Computed values

- cubic La$_3$Ni$_7$Ge [Pn$\bar{3}$m]: DFT-r2SCAN mass per unit volume 8.21 g/cm³, energy above the lowest-energy combination of other phases 75 meV/atom, energy of cohesion 4.71 eV/atom, density of states at the Fermi energy 0.46 per eV per atom
- CsBaHfTaO6 [Cmcm]: DFT-r2SCAN E$_{form}$ -3.2 eV/atom
- rhombohedral Y$_6$RuO$_{12}$ [R$\bar{3}$]: DFT-r2SCAN (remark: the magnetic order is undecided) net spin moment 0.1 μ_B/atom
- Mg11ZnP4N4 [P1]: a search for surface states (r²SCAN) (remark: may differ on a face or cut of like energy) calculated total extent of surface states into the band gap 0.26 eV, calculated intrusion of filled surface bands into the bulk gap 0.00 eV, calculated energy depth to which empty surface states extend into the bandgap 0.26 eV
- trigonal Sc$_5$GeTa$_{18}$S$_{36}$ [P321]: r²SCAN+rVV10 volume 19 Å³/atom
- monoclinic LiMg$_7$Hg$_{23}$BS$_{32}$ [Cm]: HSEsol calculated bandgap 1.4 eV
- tetragonal Cu$_3$SiTe$_4$ [I$\bar{4}$2m], (001)-oriented surface, slab: large: DFT-r2SCAN E$_{ads}$(H) from r2SCAN 0.26 eV
- Wadsley–Roth Nb$_9$O$_{21}$(PO$_4$) [I$\bar{4}$], (101)-oriented surface, another termination: DFT-r2SCAN (remark: may be polar) surface energy per unit area 1.0 J m⁻²